Computed values

Formula  System  Method  Remark  ΔE for removal of neutral SiF$_{2}$ to infinity (all atoms frozen) [eV]
initially bare Si(100), with buckled dimers (p(2×2)), then modified (added F: 8.5 per nm²)  recoil ejection of SiF2 from the surface, kick along the outward normal to the group SiF2 as a whole, which has 2 Si-Si bonds to the surface and whose Si lies 1.49 Å below the highest atom, 1.18 nm² cell at 0 K  RPBE on r²SCAN geometries  the same calculation in r2SCAN missed its lab check on differences between elements' cohesive energies  2.55